First-principles data

hybrid DFT (HSE06) gives complex of Zr_Mo and a nearby H adatom in unsupported monolayer 2H-MoSe2 (remark: the same atoms are lower as another defect; such sites, shapes and spins missed their lab check) a shortest H–Se bond length, charge state -1 of 1.59 angstrom and a net Bader charge of H in the -1 charge state of -0.08 e.